Simulation summary

PET-OMAD-S (machine-learned potential) gives Cs2TlCl3 (Immm) a formation energy of -1.6 eV per atom.

MACE-MPA-0 (machine-learned potential) predicts that Ti4Mn3Ru (Pmmm) has a formation energy of -0.4 eV per atom.

PET-OMat-S (machine-learned potential) predicts that Ir13 Mn3 (Amm2) (remark: not the ground state) has a formation energy of -0.1 eV per atom.

PBEsol predicts that Ga6AlN3As4 (R3m) has a formation energy of -0.2 eV per atom.